According to r²SCAN, K3BiPu2O9 (space group Cm) has an electron density of states mass of 9.5 m_e, an effective density of conduction states at 300 K of 7.4e+20 per cm³, a distance to the next conduction band of its spin of 0.00 eV, a hole mass of 32 m_e, a hole density of states mass of 16 m_e and an effective density of valence states at 300 K of 1.6e+21 per cm³.

According to r²SCAN, AcAgF₄ (space group P4/mmm, tetragonal) has an electron density of states mass of 0.52 m_e, an effective density of conduction states at 300 K of 9.4e+18 per cm³, a distance to the next conduction band of 2.91 eV, a hole mass of 8.3 m_e, a hole density of states mass of 27 m_e and an effective density of valence states at 300 K of 3.5e+21 per cm³.

At the r2SCAN+rVV10 level, Zn3TeSe2 (space group Cc) shows an electron density of states mass of 0.12 m_e, an effective density of conduction states at 300 K of 1.1e+18 per cm³, a distance to the next conduction band of 0.80 eV, a hole mass of 0.58 m_e, a hole density of states mass of 0.98 m_e and an effective density of valence states at 300 K of 2.4e+19 per cm³.

At the r2SCAN+rVV10 level, C₂₆H₃₄N₂O₄ (space group P-1, triclinic) shows an electron density of states mass of 17 m_e, an effective density of conduction states at 300 K of 1.8e+21 per cm³, a distance to the next conduction band of 0.09 eV, a hole mass of 6.8 m_e, a hole density of states mass of 6.6 m_e and an effective density of valence states at 300 K of 4.2e+20 per cm³.

At the r²SCAN level, ZnPtF₆ (space group P-31c, trigonal) shows an electron density of states mass of 4.2 m_e, an effective density of conduction states at 300 K of 2.2e+20 per cm³, a distance to the next conduction band of 0.08 eV, a hole mass of 7.0 m_e, a hole density of states mass of 17 m_e and an effective density of valence states at 300 K of 1.7e+21 per cm³.

At the r²SCAN level, RbAgTcF₆ (space group P-31c, trigonal) shows an electron density of states mass of 9.2 m_e, an effective density of conduction states at 300 K of 7e+20 per cm³, a distance to the next conduction band of its spin of 0.00 eV, a distance to the conduction bottom of the other spin of 0.40 eV, a hole mass of 21 m_e and a hole density of states mass of 14 m_e.

At the r2SCAN+U level, MgTi₂O₄ (space group P1, triclinic) shows an electron density of states mass of 3.6 m_e, an effective density of conduction states at 300 K of 1.7e+20 per cm³, a distance to the next conduction band of its spin of 0.08 eV, a hole mass of 9.9 m_e, a hole density of states mass of 13 m_e and an effective density of valence states at 300 K of 1.2e+21 per cm³.

At the r2SCAN+rVV10 level, Cs₄Ce₃PuSe₈ (space group R-3m, rhombohedral) shows an electron density of states mass of 7.7 m_e, an effective density of conduction states at 300 K of 5.4e+20 per cm³, a distance to the next conduction band of its spin of 0.02 eV, a distance to the conduction bottom of the other spin of 0.59 eV, a hole density of states mass of 18 m_e and an effective density of valence states at 300 K of 1.9e+21 per cm³.

At the r2SCAN+rVV10 level, C15H12CrN2O2S2 (space group P-1) shows an electron density of states mass of 6.4 m_e, an effective density of conduction states at 300 K of 4.1e+20 per cm³, a distance to the next conduction band of 0.18 eV, a hole density of states mass of 19 m_e, an effective density of valence states at 300 K of 2e+21 per cm³ and a distance to the next valence band of 0.00 eV.

At the r²SCAN level, VCoSi (space group F-43m) shows an electron density of states mass of 1.0 m_e, an effective density of conduction states at 300 K of 2.5e+19 per cm³, a distance to the next conduction band of 0.49 eV, a hole mass of 1.1 m_e, a hole density of states mass of 4.6 m_e and an effective density of valence states at 300 K of 2.5e+20 per cm³.

At the r2SCAN+rVV10 level, Cs₂Ho₂HfS₆ (space group C2/m, monoclinic) shows an electron density of states mass of 0.79 m_e, an effective density of conduction states at 300 K of 1.8e+19 per cm³, a distance to the next conduction band of 0.48 eV, a hole mass of 0.85 m_e, a hole density of states mass of 2.1 m_e and an effective density of valence states at 300 K of 7.4e+19 per cm³.

According to r2SCAN+rVV10, NbSeI3 (space group C2/c) has an electron density of states mass of 5.0 m_e, an effective density of conduction states at 300 K of 2.8e+20 per cm³, a distance to the next conduction band of 0.01 eV, a hole mass of 2.6 m_e, a hole density of states mass of 3.2 m_e and an effective density of valence states at 300 K of 1.4e+20 per cm³.

According to r2SCAN+U, NiGa₂O₄ (space group Imma, orthorhombic) has an electron density of states mass of 0.34 m_e, an effective density of conduction states at 300 K of 5e+18 per cm³, a distance to the next conduction band of its spin of 0.31 eV, a hole mass of 1.8 m_e, a hole density of states mass of 3.1 m_e and an effective density of valence states at 300 K of 1.3e+20 per cm³.

At the r2SCAN+rVV10 level, Ag₂MgTiSe₄ (space group I-4, tetragonal) shows an electron density of states mass of 1.9 m_e, an effective density of conduction states at 300 K of 6.7e+19 per cm³, a distance to the next conduction band of 0.05 eV, a hole mass of 1.2 m_e, a hole density of states mass of 2.7 m_e and an effective density of valence states at 300 K of 1.1e+20 per cm³.

At the r²SCAN level, AgScSnS₃ (space group Pnma, orthorhombic) shows an electron density of states mass of 1.2 m_e, an effective density of conduction states at 300 K of 3.3e+19 per cm³, a distance to the next conduction band of 0.06 eV, a hole mass of 1.1 m_e, a hole density of states mass of 1.0 m_e and an effective density of valence states at 300 K of 2.6e+19 per cm³.

According to r²SCAN, Tm2O2S (space group P-3m1) has an electron density of states mass of 1.1 m_e, an effective density of conduction states at 300 K of 2.8e+19 per cm³, a distance to the next conduction band of 1.52 eV, a hole mass of 1.0 m_e, a hole density of states mass of 2.9 m_e and an effective density of valence states at 300 K of 1.2e+20 per cm³.

According to r2SCAN+rVV10, Rb₂LaUTe₄ (space group P2/m, monoclinic) has an electron density of states mass of 0.50 m_e, an effective density of conduction states at 300 K of 8.8e+18 per cm³, a distance to the next conduction band of its spin of 0.02 eV, a distance to the conduction bottom of the other spin of 0.21 eV, a hole mass of 4.6 m_e and a hole density of states mass of 3.0 m_e.

At the r2SCAN+U level, CaNiCrO(PO₄)₂ (space group Pnma, orthorhombic) shows an electron density of states mass of 9.0 m_e, an effective density of conduction states at 300 K of 6.8e+20 per cm³, a distance to the next conduction band of its spin of 0.00 eV, a distance to the conduction bottom of the other spin of 1.76 eV, a hole mass of 4.3 m_e and a hole density of states mass of 3.4 m_e.

At the r2SCAN+rVV10 level, GdSbI₆ (space group C2, monoclinic) shows an electron density of states mass of 25 m_e, an effective density of conduction states at 300 K of 3.1e+21 per cm³, a distance to the next conduction band of its spin of 0.00 eV, a distance to the conduction bottom of the other spin of 0.32 eV, a hole mass of 1.3 m_e and a hole mass within layers of 1.2 m_e.

According to r2SCAN+U, Ba₂CrO₃Cl (space group P4/nmm, tetragonal) has an electron density of states mass of 1.2 m_e, an effective density of conduction states at 300 K of 3.5e+19 per cm³, a distance to the next conduction band of its spin of 0.54 eV, a hole mass of 4.1 m_e, a hole density of states mass of 5.4 m_e and an effective density of valence states at 300 K of 3.1e+20 per cm³.

According to r2SCAN+U, Co₂TeO₃ (space group C2/c, monoclinic) has an electron density of states mass of 2.2 m_e, an effective density of conduction states at 300 K of 8.1e+19 per cm³, a distance to the next conduction band of its spin of 0.00 eV, a hole mass of 1.1 m_e, a hole density of states mass of 3.7 m_e and an effective density of valence states at 300 K of 1.8e+20 per cm³.

According to r2SCAN+U+rVV10, Na₂CeMnCl₈ (space group P2/m, monoclinic) has an electron density of states mass of 26 m_e, an effective density of conduction states at 300 K of 3.3e+21 per cm³, a distance to the next conduction band of its spin of 0.08 eV, a distance to the conduction bottom of the other spin of 0.05 eV, a hole mass of 3.0 m_e and a hole density of states mass of 3.8 m_e.

At the r²SCAN level, NaIn5S8 (space group F-43m) shows an electron density of states mass of 0.13 m_e, an effective density of conduction states at 300 K of 1.2e+18 per cm³, a distance to the next conduction band of 1.26 eV, a hole mass of 2.5 m_e, a hole density of states mass of 12 m_e and an effective density of valence states at 300 K of 1e+21 per cm³.

According to r²SCAN, CsK3Sb2O5 (space group Cm) has an electron density of states mass of 3.7 m_e, an effective density of conduction states at 300 K of 1.8e+20 per cm³, a distance to the next conduction band of 0.06 eV, a hole mass of 3.5 m_e, a hole density of states mass of 4.6 m_e and an effective density of valence states at 300 K of 2.4e+20 per cm³.

At the r2SCAN+U level, CoAl₂TeO₈ (space group Cmmm, orthorhombic) shows an electron density of states mass of 3.3 m_e, an effective density of conduction states at 300 K of 1.5e+20 per cm³, a distance to the next conduction band of its spin of 0.52 eV, a hole mass of 1.6 m_e, a hole density of states mass of 1.5 m_e and an effective density of valence states at 300 K of 4.8e+19 per cm³.

According to r²SCAN, Li₂SrSiO₄ (space group I-42m, tetragonal) has an electron density of states mass of 0.51 m_e, an effective density of conduction states at 300 K of 9.1e+18 per cm³, a distance to the next conduction band of 0.86 eV, a hole mass of 3.1 m_e, a hole density of states mass of 4.4 m_e and an effective density of valence states at 300 K of 2.3e+20 per cm³.

At the r²SCAN level, CdRu₂O₆ (space group P-31m, trigonal) shows an electron density of states mass of 2.1 m_e, an effective density of conduction states at 300 K of 7.8e+19 per cm³, a distance to the next conduction band of its spin of 0.16 eV, a hole mass of 2.3 m_e, a hole density of states mass of 6.8 m_e and an effective density of valence states at 300 K of 4.4e+20 per cm³.

According to r²SCAN, SrRuF₆ (space group P-1, triclinic) has an electron density of states mass of 17 m_e, an effective density of conduction states at 300 K of 1.7e+21 per cm³, a distance to the next conduction band of its spin of 0.00 eV, a hole mass of 49 m_e, a hole density of states mass of 25 m_e and an effective density of valence states at 300 K of 3.1e+21 per cm³.

At the r2SCAN+rVV10 level, Rb2NaIrCl6 (space group P-3m1) shows an electron density of states mass of 3.8 m_e, an effective density of conduction states at 300 K of 1.9e+20 per cm³, a distance to the next conduction band of 0.39 eV, a hole mass of 4.2 m_e, a hole density of states mass of 7.0 m_e and an effective density of valence states at 300 K of 4.6e+20 per cm³.

According to r²SCAN, Cs₃SbCl₂F₆ (space group C2/m, monoclinic) has an electron density of states mass of 1.2 m_e, an effective density of conduction states at 300 K of 3.3e+19 per cm³, a distance to the next conduction band of 1.83 eV, a hole mass of 11 m_e, a hole density of states mass of 15 m_e and an effective density of valence states at 300 K of 1.4e+21 per cm³.

According to r²SCAN, Ba₂Sn (space group Pnma, orthorhombic) has an electron density of states mass of 0.33 m_e, an effective density of conduction states at 300 K of 4.7e+18 per cm³, a distance to the next conduction band of 0.53 eV, a hole mass of 0.36 m_e, a hole density of states mass of 0.54 m_e and an effective density of valence states at 300 K of 1e+19 per cm³.

According to r2SCAN+rVV10, Rb₃AcU₂Te₆ (space group C2/m, monoclinic) has an electron density of states mass of 0.71 m_e, an effective density of conduction states at 300 K of 1.5e+19 per cm³, a distance to the next conduction band of its spin of 0.19 eV, a distance to the conduction bottom of the other spin of 0.29 eV, a hole mass of 9.3 m_e and a hole density of states mass of 10 m_e.